* CsGaS2-mC16 (C2/c), (0 0 1) slab, thickness t = 13.8 Å: DFT (PBE) mean distance to the nearest neighbour 2.617 Å, distance between the film's outermost nuclei 12.77 Å, shortest distance between two atoms 2.141 Å
* SnPtS2Se2 (C2/m), sheet, 2-layer-thick film: PBE+D3(BJ) mean distance to the nearest neighbour 2.470 Å, height between the outermost atoms 8.302 Å, mean spacing of the layers 5.413 Å
* WMo (Cmmm), (1 0 0) slab, thickness t = 7.8 Å: DFT (PBEsol) mean distance to the nearest neighbour 2.642 Å, distance between the film's outermost nuclei 6.011 Å, shortest distance between two atoms 2.614 Å
* NiCuAl2 (P4/mmm), (1 1 0) slab, thickness t = 8.2 Å: DFT (PBEsol) mean distance to the nearest neighbour 2.460 Å, distance between the film's outermost nuclei 6.310 Å, shortest distance between two atoms 2.383 Å
* Fe (iron), (001) film, approximately 8 Å thick, with Co on the outermost Fe sites: DFT (PBEsol) (remark: doubtful: the cells may be in different spin or electronic states, so their differences needn't come from the stated change) mean distance to the nearest neighbour 2.406 Å, height between the outermost atoms 7.642 Å, distance from a replaced site to the nearest atom of the rest of the film 2.523 Å
* LiBC5 (Amm2), (0 1 0) slab, thickness t = 7.6 Å: DFT (PBE) mean distance to the nearest neighbour 1.498 Å, distance between the film's outermost nuclei 6.440 Å, shortest distance between two atoms 1.253 Å
* TiNbN2 (I41/amd), (0 0 1) slab, thickness t = 6.4 Å: DFT (PBEsol) mean distance to the nearest neighbour 2.068 Å, distance between the film's outermost nuclei 4.537 Å, shortest distance between two atoms 1.947 Å
* Sn2ZnO3 (P21/m), sheet, 1L: PBE+D3(BJ) mean distance to the nearest neighbour 2.102 Å, height between the outermost atoms 3.005 Å, lattice constant a 3.769 Å, lattice constant b 11.59 Å
* WMoSi4, (100) film, film thickness ca. 8 Å, Miller indices {001} in the underlying tetragonal lattice, Al substitution at the outermost Si positions: DFT (PBEsol) mean distance to the nearest neighbour 2.588 Å, height between the outermost atoms 6.579 Å, distance from a replaced site to the nearest atom of the rest of the film 2.617 Å
* HfPdSi, (001) film, about 11 Å thick, with Ta for the outermost Si: DFT (PBEsol) mean distance to the nearest neighbour 2.561 Å, height between the outermost atoms 10.15 Å, distance from a replaced site to the nearest atom of the rest of the film 2.584 Å
* MnNiP2S6 (C2), sheet, 1L: rev-vdW-DF2 mean distance to the nearest neighbour 2.142 Å, height between the outermost atoms 3.170 Å, lattice constant a 5.890 Å
* Nowotny–Juza LiCdAs, (1 1 0) slab, thickness t = 4.5 Å: DFT (PBE) mean distance to the nearest neighbour 2.665 Å, distance between the film's outermost nuclei 2.517 Å, shortest distance between two atoms 2.643 Å
* MoCrO4 (Cmmm), (1 0 0) slab, thickness t = 9.7 Å: DFT (PBE) (remark: not the ground state) mean distance to the nearest neighbour 1.892 Å, distance between the film's outermost nuclei 9.000 Å, shortest distance between two atoms 1.790 Å
* HfTiN (Pmn21), (1 0 0) slab, thickness t = 7.8 Å: DFT (PBEsol) mean distance to the nearest neighbour 2.046 Å, distance between the film's outermost nuclei 6.164 Å, shortest distance between two atoms 1.923 Å
* ScNbSi2 (Pmc21), (0 1 0) slab, thickness t = 15.6 Å: DFT (PBE) mean distance to the nearest neighbour 2.535 Å, distance between the film's outermost nuclei 14.59 Å, shortest distance between two atoms 2.388 Å
* Hf3Zr2S10 (C2/m), sheet, 1L: PBE+D3(BJ) mean distance to the nearest neighbour 2.548 Å, height between the outermost atoms 2.931 Å, lattice constant a 3.631 Å, lattice constant b 31.40 Å